## diamond-cubic Ge [Fd-3m], vacancy of Ge next to interstitial H, at the measured lattice, charge -1
r2SCAN meta-GGA results
remark: such values missed their lab check; the ground state's spin is unsure; one k-point can split like atoms by about 0.3 eV
initial-state Ge 2p BE shift vs. the perfect crystal (avg. of 2 atoms, 3.9 Å from defect center): -0.39 eV
initial-state Ge 2p BE shift vs. the perfect crystal (avg. of 2 atoms, 4.0 Å from defect center): -0.30 eV
Ge 2p XPS binding energy shift from the pristine host (initial-state approximation, one atom 4.3 Å away from the defect center): -0.48 eV
Ge 2p XPS binding energy shift from the pristine host (initial-state approximation, one atom 4.4 Å away from the defect center): -0.31 eV
Ge 2p XPS binding energy shift from the pristine host (initial-state approximation, one atom 5.3 Å away from the defect center): -0.31 eV